First-principles data

formula; system; method; remark; low-frequency dielectric constant for E ⊥ c, clamped cell; ε33^S (static)
wurtzite Al0.67Sc0.33N with Be on 8.33% of the cation sites and O on 8.33% of the anion sites; stress-free, one quasi-random Al28Sc16Be4N44O4 cell; DFT-r2SCAN; -; 9.41; 14.20
Fe-doped wurtzite GaN with Fe on 8.33% of cation sites; no applied stress, one SQS realization with cell contents Ga44Fe4N48; DFT-HSE06; not checked against measurements; 9.61; 10.69
magnesium- and silicon-codoped wurtzite GaN, with 16.7% and 16.7% of cation sites occupied, respectively; (0001) layer biaxially strained by 0%, one Ga32Mg8Si8N48 quasirandom cell, no configurational averaging; DFT-r2SCAN; not checked against measurements; 9.54; 10.56
wurtzite AlN with Ga on 16.7% of the cation sites and Y on 16.7% of the cation sites; stress-free, one quasi-random Al32Ga8Y8N48 cell; DFT (LDA); -; 9.84; 11.92
wurtzite AlN with Zn on 8.33% of the cation sites and Ge on 8.33% of the cation sites; stress-free, one quasi-random Al40Zn4Ge4N48 cell; r2SCAN+rVV10; -; 8.20; 9.60
zinc- and tantalum-codoped wurtzite GaN, with 16.7% and 8.33% of cation sites occupied, respectively; no applied stress, one SQS realization with cell contents Ga36Zn8Ta4N48; DFT-r2SCAN; not checked against measurements; 10.62; 11.91
wurtzite AlN with In on 16.7% of the cation sites; (0001) film at -3% biaxial strain, one quasi-random Al40In8N48 cell; DFT-PBEsol; not checked against measurements; 8.49; 9.87
wurtzite GaN with Zn on 16.7% of the cation sites and Nb on 8.33% of the cation sites; stress-free, one quasi-random Ga36Zn8Nb4N48 cell; r2SCAN+rVV10; not checked against measurements; 10.91; 12.32
calcium- and hafnium-codoped wurtzite Al0.75Sc0.25N, with 8.33% and 8.33% of cation sites occupied, respectively; no applied stress, one SQS realization with cell contents Al28Sc12Hf4Ca4N48; DFT-r2SCAN; -; 9.90; 14.18
magnesium- and zirconium-codoped wurtzite Al0.75Sc0.25N, with 4.17% and 4.17% of cation sites occupied, respectively; no applied stress, one SQS realization with cell contents Al32Sc12Zr2Mg2N48; r2SCAN+rVV10; -; 9.42; 12.85
Y-doped wurtzite Al0.67Sc0.33N with Y on 16.7% of cation sites; (0001) layer biaxially strained by +1%, one Al24Sc16Y8N48 quasirandom cell, no configurational averaging; DFT (LDA); not checked against measurements; 11.22; 18.92
wurtzite GaN with Sc on 33.3% of the cation sites, with the dopants confined to every second basal plane; stress-free, Ga32Sc16N48 cell; DFT-PBEsol; not checked against measurements; 11.57; 13.03
beryllium- and germanium-codoped wurtzite AlN, with 25% and 25% of cation sites occupied, respectively; no applied stress, one SQS realization with cell contents Al24Be12Ge12N48; DFT-PBEsol; -; 9.63; 10.91
wurtzite-type AlN with B substituting 16.7% of the cations in c-axis-oriented columns; unstrained Al40B8N48 supercell; r2SCAN+rVV10; -; 8.43; 9.72
Ge-doped wurtzite Al0.75Sc0.25N with Ge on 6.25% of cation sites and charge-compensating vacancies on 2.08% of cation sites; no applied stress, one SQS realization with cell contents Al32Sc12Ge3N48; DFT (LDA); -; 9.69; 12.85
hexagonal wurtzite GaN having Ca on 6.25% of its cation sites and compensating vacancies on 2.08% of its N sites; no applied stress, one SQS realization with cell contents Ga45Ca3N47; DFT-PBEsol; not checked against measurements; 10.81; 12.11